{"compound": "BaPt2Bi2", "space_group": "I4/mmm", "method": "r2SCAN+rVV10", "permittivity at 633 nm (ε1)": -5.3, "permittivity at 633 nm (ε2)": 11}
{"compound": "Br1 Te3", "space_group": "P-1, No. 2", "method": "r2SCAN+SOC", "r2SCAN gap with the coupling [eV]": 0.79}